Simulation summary

| crystal | system | functional | remark | defect–wall interaction energy, with attraction counted as positive [eV] | abs(E_domain 1 − E_domain 2) of the defect [eV] |
|---|---|---|---|---|---|
| missing O atom at the (010) 180° domain wall of ferroelectric orthorhombic HfO₂ (space group Pca2₁) | with the tetragonal pattern kept and the polar layers in register, at -1% biaxial strain across the polar axis, charge 0, defect at (0.25, 0.25, 0.25) of the non-polar parent's cell, 4-fold O site, one defect per 53 Å² of wall | LDA on r2SCAN+rVV10 geometries | not checked against measurements | -0.002 | 0.000 |